Simulation summary

Ti2NbB4 in Pmm2 was studied in DFT-PBEsol, where its ρ equals 5.65 g/cm^3 and its density of states at the Fermi energy equals 0.22 per eV per atom.
Within r2SCAN+rVV10, CsHfIO6 in P312 is found to have a ρ of 5.37 g/cm^3, an energy relative to competing phases of 91 meV atom⁻¹ and a cohesive energy of 4.70 eV per atom.
columbite MgNb₂O₆ was studied in r2SCAN+rVV10, where its ρ equals 5.02 g/cm^3, its energy relative to competing phases equals -59 meV atom⁻¹ and its cohesive energy equals 6.64 eV per atom. When MgNb2O6 (Pbcn) is measured, the density is 5.04 g/cm³ (columbite).
hexagonal antiperovskite Ba₃BiN was studied in r2SCAN+rVV10, where its ρ equals 6.30 g/cm^3, its energy relative to competing phases equals -160 meV atom⁻¹ and its cohesive energy equals 3.89 eV per atom.